Calculated properties

1. Hf₄C₃N (space group R3̄m): r2SCAN meta-GGA G-modulus 201 GPa, elastic modulus 476 GPa